Sn diffusion along the coincidence interface of Cu(111) with Si-terminated 3C-SiC(111), matched at 13:9 surface cells, rotated by 13.9°, SiC strained by -1.4% and -1.4% by DFT (r2SCAN) (remark: this method missed its lab check; an idealized interface) → Sn–V pair migration energy along [-101] (Cu sites) 1.03 eV, Sn–V pair migration energy along [1-21] (Cu sites) 1.03 eV